We ran r2SCAN+SOC on the (100) surface of TiTa2Ge2 (space group P4/mbm) (6.7 Å film) and found that its density of states within about 0.2 eV of the Fermi level is 0.955 states/eV per atom.

When the (010) surface of AgCuAu2Sn2 (space group Cmme) (19.9 Å film) is calculated with HSEsol, the density of states within about 0.2 eV of the Fermi level is 0.323 states/eV per atom.

When the (10-10) surface of Sc6ZnTe2 (space group P-62m) (20.0 Å film) is calculated with DFT (r2SCAN), the density of states within about 0.2 eV of the Fermi level is 1.075 states/eV per atom.

We ran hybrid DFT (HSE06) on the (100) surface of LiSr2RuO6 (space group I4/m) (8.2 Å film) and found that its density of states within about 0.2 eV of the Fermi level is 0.156 states/eV per atom, its spin polarisation near the Fermi level is 100 % and its largest spin moment on one atom is 1.201 μB.

When SnIrCa(10-10) (space group P-62m, no. 189) (6.2 Å thick film) is calculated with MS0, the density of states within about 0.2 eV of the Fermi level is 0.298 states/eV per atom.

We ran GAM on PdRh₃ (space group P4/mmm, no. 123) and found that its density of states within about 0.2 eV of the Fermi level is 1.648 states/eV per atom and its mean Fermi velocity is 3.175 10⁵ m/s.

When Pt₄MoNb (space group Pmmm, no. 47) is calculated with WC, the density of states within about 0.2 eV of the Fermi level is 0.601 states/eV per atom.

We ran r2SCAN+D3(BJ) on LaCaSi₂(001) (space group Cmcm, no. 63) (9.8 Å thick film) and found that its density of states within about 0.2 eV of the Fermi level is 0.498 states/eV per atom.

We ran hybrid DFT (HSE06) on BaRh2In (space group R-3m) and found that its density of states within about 0.2 eV of the Fermi level is 0.606 states/eV per atom and its mean Fermi velocity is 4.599 10⁵ m/s.

We ran DFT-PBEsol on PtTiSi₂(010) (space group Pmn2₁, no. 31) (16.7 Å thick film) and found that its density of states within about 0.2 eV of the Fermi level is 0.648 states/eV per atom.

When Cu₂ScMg(110) (space group Fm-3m, no. 225) (4.5 Å thick film) is calculated with HSEsol, the density of states within about 0.2 eV of the Fermi level is 0.789 states/eV per atom.

We ran hybrid DFT (HSE06) on SnNi₈As₂(100) (space group P-1, no. 2) (4.1 Å thick film) and found that its density of states within about 0.2 eV of the Fermi level is 0.406 states/eV per atom.

We ran PBEsol+SOC on half-Heusler SnAuTm(110) (4.7 Å thick film) and found that its density of states within about 0.2 eV of the Fermi level is 3.634 states/eV per atom, its largest spin moment on one atom is 1.116 μB and its largest orbital moment on one atom, in size is 2.173 μB.

When ordered Hf₀.₆Ti₀.₄N (space group I4/mmm, no. 139) is calculated with mBEEF, the density of states within about 0.2 eV of the Fermi level is 0.393 states/eV per atom.

We ran DFT (r2SCAN) on AlCu₂Co(11-20) (space group R3m, no. 160) (7.8 Å thick film) and found that its density of states within about 0.2 eV of the Fermi level is 0.463 states/eV per atom, its spin polarisation near the Fermi level is -22.91 % and its largest spin moment on one atom is 1.836 μB.

We ran DFT-PBEsol on α-FeSi₂(110) (11.4 Å thick film) and found that its density of states within about 0.2 eV of the Fermi level is 0.392 states/eV per atom.

We ran DFT-PBEsol on a film with its surfaces parallel to the (110) planes of FeSi (thickness ≈ 14 Å, Ru substituted for the outermost Fe) and found that its density of states within about 0.2 eV of the Fermi level is 0.295 states/eV per atom.

When the (0001) surface of CoNi2Cu2 (space group P-3m1) (10.2 Å film) is calculated with r2SCAN+rVV10, the density of states within about 0.2 eV of the Fermi level is 0.760 states/eV per atom, the spin polarisation near the Fermi level is -58.11 % and the largest spin moment on one atom is 1.984 μB.

When ZnCaGe (space group P6₃/mmc, no. 194) is calculated with HSE12, the density of states within about 0.2 eV of the Fermi level is 0.081 states/eV per atom.

When AlTi₄Sb (space group C2/m, no. 12) is calculated with TM, the density of states within about 0.2 eV of the Fermi level is 0.865 states/eV per atom.

When Mo₄Sc₃(101) (space group I4/mmm, no. 139) (9.4 Å thick film) is calculated with DFT (r2SCAN), the density of states within about 0.2 eV of the Fermi level is 1.168 states/eV per atom.

We ran TM on Sn₂Au₃Mg₈(010) (space group Cmmm, no. 65) (13.7 Å thick film) and found that its density of states within about 0.2 eV of the Fermi level is 0.498 states/eV per atom.

When Al₅Ni₂PtCo₂(110) (space group P4/mmm, no. 123) (4.0 Å thick film) is calculated with DFT (r2SCAN), the density of states within about 0.2 eV of the Fermi level is 0.782 states/eV per atom.

When the (110) surface of Sr4ZnIn (space group P4/mmm) (5.6 Å film) is calculated with DFT (r2SCAN), the density of states within about 0.2 eV of the Fermi level is 0.876 states/eV per atom.